Calculated properties

According to DFT (LDA), a free-standing 2D crystal of Nb2Se [P4/nmm] (number of layers: 2) has a WF of 4.23 eV. According to DFT-HSE06, a neutral nitrogen interstitial in B3N2As [I-4m2] (supercell of 30 atoms) has a computed maximum gap around the Fermi energy of 1.183 eV and a computed E_gap (HOMO-LUMO) of 0.000 eV. According to r²SCAN+D3(BJ), baddeleyite-type hafnium oxide(110) surface (3.6 Å thick) has an ionisation energy of 6.75 eV. At the DFT-r2SCAN level, a tin-on-zirconium substitution in BaZrO3 (barium zirconate) [I4/mcm] (1/8 substitution) (remark: doubtful) shows a computed maximum gap around the Fermi energy of 3.868 eV and a computed E_gap (HOMO-LUMO) of 3.868 eV. As measured, undoped BaZrO3 (cubic perovskite, Pm-3m) has a band gap of 5.3 eV. According to r²SCAN+rVV10, a cobalt-on-copper substitution in orthorhombic copper germanate [Pmma] (1/6 substitution) (remark: not the ground state; doubtful) has a net spin magnetisation per cell of 8 Bohr magnetons and a largest local spin magnetic moment μ_spin of 2.606 Bohr magnetons. At the PET-OMat-S (machine-learned potential) level, Fe3CoPt4 [P4/mmm] (remark: without LO-TO splitting) shows a highest Γ-point phonon frequency of 250 1/cm. At the HISS level, Cs2LiIrBr6(11-20) surface [P-3m1] (11.2 Å thick) (remark: doubtful: it includes the strain energy of another functional's geometry) shows an E_surf of 0.15 J/m². According to rVV10, an antimony-on-selenium substitution (site 3 of 3) in ordered KTe0.5Se1.5 [P21/c] (1/12 substitution) has a computed maximum gap around the Fermi energy of 0.850 eV and a computed E_gap (HOMO-LUMO) of 0.000 eV.